DFT (PBEsol) run on LiKB₂O₄ (I4̄) finished: volume = 9.0 A^3/atom
DFT (PBEsol) run on AgAu₂Nb (P4/mmm) finished: volume = 16.9 A^3/atom
HSE12 run on SnNi₆Hf (P6̄m2) finished: volume = 12.4 A^3/atom
DFT (PBEsol) run on Sn₂GeSi (P6̄m2) finished: volume = 27.7 A^3/atom
DFT (PBEsol) run on Sc₂CS (R3m), (0001)-plane biaxial strain: +1% finished: volume = 15.1 A^3/atom
r2SCAN+D3(BJ) run on B2Cl3I3 (Pm), at 3 GPa finished: volume = 27.0 A^3/atom
DFT (PBEsol) run on full-Heusler TaFe2Al (Fm-3m), at 16 GPa finished: volume = 11.8 A^3/atom
HSEsol run on Ga₂NiRhCa (I4̄m2) finished: volume = 17.0 A^3/atom
r2SCAN+D3(BJ) run on Ti₃Se₂Te₄ (P3̄m1) finished: volume = 25.1 A^3/atom
r2SCAN+D3(BJ)-ATM+SOC run on SbSO (I4/mmm), -1% uniaxial strain along [110] finished: volume = 17.2 A^3/atom
DFT (PBEsol) run on InAl2BP4 (R3m), at 4 GPa finished: volume = 18.5 A^3/atom
DFT-LDA run on WSi (P4/nmm) finished: volume = 13.7 A^3/atom
AM05 run on Rh₂SrB₂N (I4/mmm) finished: volume = 12.3 A^3/atom
DFT (PBEsol) run on Ga₂BNSb₂ (Imm2) finished: volume = 17.9 A^3/atom
rev-vdW-DF2 run on LiKRbAs (P2₁/m) finished: volume = 32.0 A^3/atom
MACE-MPA-0 (machine-learned potential) run on Y2Ti2SiGe (Imma) finished: volume = 20.6 A^3/atom
rVV10 run on AgCaSeCl (R3̄m), (0001)-plane biaxial strain: -1.5% finished: volume = 24.7 A^3/atom
GFN1-xTB (tight binding) run on zinc-blende SiGe finished: volume = 23.1 A^3/atom
r2SCAN meta-GGA run on MgCa₄Te₂S₃ (Imm2) finished: volume = 25.8 A^3/atom
HSE06 hybrid DFT run on HgZn₃Se₂STe (Pm) finished: volume = 25.2 A^3/atom
MACE-MPA-0 (machine-learned potential) run on Ga₂Ag₃Ca (Cmmm), (001)-plane biaxial strain: +2% finished: volume = 20.8 A^3/atom
PET-OMAD-S (machine-learned potential) run on Y2SSe2 (Immm) finished: volume = 26.7 A^3/atom
HSE06 hybrid DFT run on GaAl3N3Sb (Cm) finished: volume = 15.4 A^3/atom
WC run on ZrTa₂C₃ (P4/nmm) finished: volume = 11.6 A^3/atom